[band alignment (HSE06, as a correction to r2SCAN)] NdGaO₃ (space group Pnma), (121) face, against: InP (remark: about 0.4 eV less on a face of like energy): limiting barrier from InP by HSE06 at the most stable face = 1.95 eV